{"formula": "AgInVF6", "sg": "F-43m, #216", "xc": "LDA+U", "calculated energy gap [eV]": 0.0}